Q: What does r2SCAN+rVV10 give for HfAs$_2$S$_2$ (space group R$\bar{3}$m) (temperature: 300)?
A: The share of the heat-carrying phonons' scattering that is by four-phonon collisions at 300 K by the Boltzmann equation in r2SCAN is 16.0 % and the free path beyond which half of the heat is carried at 300 K by the Boltzmann equation in r2SCAN is 95.4 nm.

Q: What does r2SCAN give for the nickel tantalum oxide Ni$_4$Ta$_2$O$_9$ (space group P$\bar{3}$c1) (temperature: 300)?
A: The share of the heat-carrying phonons' scattering that is by four-phonon collisions at 300 K by the Boltzmann equation in r2SCAN is 5.3 % and the free path beyond which half of the heat is carried at 300 K by the Boltzmann equation in r2SCAN is 83.9 nm.

Task: estimate the r2SCAN result for the zinc nickel oxide ZnNi$_2$O$_3$ (space group P$\bar{3}$m1) (temperature: 300).
Answer: share of the heat-carrying phonons' scattering that is by four-phonon collisions at 300 K by the Boltzmann equation in r2SCAN 9.2 %, free path beyond which half of the heat is carried at 300 K by the Boltzmann equation in r2SCAN 42.8 nm and rise in the lattice thermal conductivity in r2SCAN at 300 K with one isotope of each element 2.4 %

Task: estimate the r2SCAN result for ZnGe$_5$As$_2$ (space group P$\bar{4}$m2) (temperature: 300).
Answer: share of the heat-carrying phonons' scattering that is by four-phonon collisions at 300 K by the Boltzmann equation in r2SCAN 8.8 %, free path beyond which half of the heat is carried at 300 K by the Boltzmann equation in r2SCAN 204.1 nm and rise in the lattice thermal conductivity in r2SCAN at 300 K with one isotope of each element 6.7 %

Task: estimate the r2SCAN result for BaSr2Ta2Si2N8 (space group Pca21) (temperature: 300).
Answer: share of the heat-carrying phonons' scattering that is by four-phonon collisions at 300 K by the Boltzmann equation in r2SCAN 22.9 % and free path beyond which half of the heat is carried at 300 K by the Boltzmann equation in r2SCAN 3.3 nm

Task: estimate the r2SCAN+rVV10 result for Tb2CoGeO6 (space group P21/c) (temperature: 300).
Answer: share of the heat-carrying phonons' scattering that is by four-phonon collisions at 300 K by the Boltzmann equation in r2SCAN 5.0 % and free path beyond which half of the heat is carried at 300 K by the Boltzmann equation in r2SCAN 60.0 nm

Q: What does r2SCAN give for Zn$_4$B$_6$O$_{13}$ (space group I$\bar{4}$3m) (temperature: 300)?
A: The share of the heat-carrying phonons' scattering that is by four-phonon collisions at 300 K by the Boltzmann equation in r2SCAN is 4.6 %.

Q: What does r2SCAN give for the sodium manganese arsenide NaMnAs (space group P4/nmm) (temperature: 300)?
A: The share of the heat-carrying phonons' scattering that is by four-phonon collisions at 300 K by the Boltzmann equation in r2SCAN is 11.9 % and the free path beyond which half of the heat is carried at 300 K by the Boltzmann equation in r2SCAN is 19.1 nm.

Task: estimate the r2SCAN result for BaPbHf$_2$Ge$_3$O$_{12}$ (space group P2$_1$2$_1$2$_1$) (temperature: 300).
Answer: share of the heat-carrying phonons' scattering that is by four-phonon collisions at 300 K by the Boltzmann equation in r2SCAN 19.4 % and free path beyond which half of the heat is carried at 300 K by the Boltzmann equation in r2SCAN 10.6 nm

Q: What does r2SCAN give for MoBO3 (space group R-3c) (temperature: 300)?
A: The share of the heat-carrying phonons' scattering that is by four-phonon collisions at 300 K by the Boltzmann equation in r2SCAN is 3.1 %, the free path beyond which half of the heat is carried at 300 K by the Boltzmann equation in r2SCAN is 79.4 nm and the rise in the lattice thermal conductivity in r2SCAN at 300 K with one isotope of each element is 7.3 %.

Task: estimate the r2SCAN result for CrBO$_3$ (space group R$\bar{3}$c) (temperature: 300, grain: 20).
Answer: share of the heat-carrying phonons' scattering that is by four-phonon collisions at 300 K by the Boltzmann equation in r2SCAN 2.4 % and free path beyond which half of the heat is carried at 300 K by the Boltzmann equation in r2SCAN 74.6 nm

Q: What does r2SCAN give for the cobalt iron selenide CoFeSe$_2$ (space group P$\bar{4}$m2) (temperature: 300)?
A: The share of the heat-carrying phonons' scattering that is by four-phonon collisions at 300 K by the Boltzmann equation in r2SCAN is 19.9 % and the free path beyond which half of the heat is carried at 300 K by the Boltzmann equation in r2SCAN is 142.9 nm.